Calculated properties

Task: estimate the LAK on r²SCAN geometries result for an O atom (bonded to 2 In and 1 Ga; 3.71 Å from the defect) at interstitial H (charge -1; as a hydroxyl; nearest metals Ga at 2.4 Å, Zn at 2.7 Å, In at 2.7 Å, In at 2.9 Å and Ga at 2.9 Å) in InGaZnO4 (amorphous, low density, 4.75 g/cm³) (remark: such values missed their lab check; a learned potential made the glass; it may ionize in a larger cell; metals trap two of the electrons, and in HSE06 such forms are almost never as stable as charge +1).
Answer: ¹⁷O C_Q 4.13 MHz